First-principles data

[r2SCAN] orthorhombic AgPtCa6 [#38]: electrons per atom (filled shells, Pt 5d) = 9.5, band centre from the Fermi level (filled shells, Pt 5d) = -3.14 eV, electrons per atom (filled shells, Ag 4d) = 9.9, band centre from the Fermi level (filled shells, Ag 4d) = -5.19 eV